crystal	symmetry	case	theory	remark	result
BeCu₂SiS₄	I-42m, #121	(100) in-plane biaxial strain of +1%	r2SCAN+D4	-	volume 16.5 Å³ per atom
Hf₂TiS₅Se	Cm, #8	-	r2SCAN+rVV10	-	calculated band gap 0.65 eV
Cs₃Ag₂Cl₂Br₃	I4/mmm, #139	uniaxially strained by -1% along [110]	GGA-PBEsol	-	mean electronic relative permittivity 3.243; long-wavelength refractive index (mean over directions) 1.801
InGa₅As₆	R3, #146	-	mBJ	-	hole mass (harmonic mean over directions) 0.202 m_e
Ti₃MoAl₄	C2/m, #12	-	GGA-PBEsol	-	density of states within about 0.2 eV of the Fermi level 0.745 states/eV per atom; shear modulus (Hill average) 56.63 GPa; Young's modulus (Hill average) 149.3 GPa; Poisson's ratio (Hill average) 0.318; longitudinal speed of sound in a polycrystal 6.742 km/s; transverse speed of sound in a polycrystal 3.482 km/s
ZrAl2Ge	I4/mmm	-	rev-vdW-DF2	-	calculated band gap 0.00 eV
ZrTiSe₃Te	P3m1, #156	-	HSE06	-	calculated band gap 0.00 eV
SrMgS2O8	P-3m1	on the lattice of CaMgS2O8	MS-B86bl	-	calculated smallest direct gap 6.753 eV
AlB2-type chromium diboride	-	-	GGA-PBEsol	-	net moment 0.19 μB per atom
ThCr2Si2-type SrCo₂Si₂	-	(001) in-plane biaxial strain of -1%	r²SCAN	-	volume 16.5 Å³ per atom
Zn₃Ge	Pm-3m, #221	-	LDA (VWN)	-	density of states within about 0.2 eV of the Fermi level 0.363 states/eV per atom
MgAu₂Al	Fm-3m, #225	-	PET-OMAD-S (machine-learned potential)	-	energy of formation -0.50 eV per atom
BaSn₂O₃	C2/c, #15	-	r²SCAN	without LO-TO splitting	top optical phonon 636 cm⁻¹
CaZrPd₂	P4/mmm, #123	-	vdW-DF-cx	doubtful: it includes the strain energy of another functional's geometry	energy of formation -0.67 eV per atom
Zr₃BN	R-3, #148	-	GGA-PBEsol	-	volume 15.3 Å³ per atom
Ca₂MgS₃	P-3m1, #164	-	r²SCAN	-	volume 21.2 Å³ per atom